With optB88-vdW//rev-vdW-DF2, we obtain for SiHF* → SiF* + H* on Mo(111) (remark: the same calculation in rev-vdW-DF2 missed its lab check) an activation barrier relative to the adsorbed reactant of 0.16 eV.
With rev-vdW-DF2, we obtain for CCHCH2CHCCH2CH2CHO* → CCHCH2CCCH2CH2CHO* + H* on Ru(0001) (remark: this method missed its lab check) an activation barrier relative to the adsorbed reactant of 0.12 eV.
With optB88-vdW//rev-vdW-DF2, we obtain for the surface reaction CHCCCH2CHCO_ads → CHCH2CCCH_ads + CO_ads over Rh(211) (remark: the same calculation in rev-vdW-DF2 missed its lab check) an activation barrier relative to the adsorbed reactant of 0.45 eV.